formula, space group, method, remark, net magnetic moment μ [Bohr magnetons per atom]
SrCu2SnSe4, "Ama2, #40", r²SCAN+rVV10, -, 0.00
KTaW3O12, R-3, HSE06, -, 0.00
TlPa3O8, "P-3m1, #164", r²SCAN+rVV10, -, 0.00
CuSc2GaO5, "P-6m2, #187", r2SCAN, -, 0.00
V5O12, "Pmmn, #59", r2SCAN, the magnetic order is undecided, 0.06
CuTaWO6, "P-421m, #113", HSE06, -, 0.00
Na8Ba3SrMg4(PO4)8, P-3, r2SCAN, -, 0.00
orthorhombic perovskite YGaO3, -, r²SCAN+rVV10, -, 0.00
Pa2SnO6, "I4/mmm, #139", r2SCAN, -, 0.00
Cs2Cu3Au3S4, "P-1, #2", r²SCAN+rVV10, -, 0.00
Mg2Ge3O8, Pmn21, HSE06, -, 0.00
MgZn4O5, Cmc21, HSE06, -, 0.00
SbTeS, "P-1, #2", r²SCAN+rVV10, -, 0.00
RbSr3Cu11CoO16, "Cm, #8", HSE06, -, 0.22
Y3HfZn10, "Immm, #71", r2SCAN, -, 0.00
HfW7, C2/m, r2SCAN, -, 0.00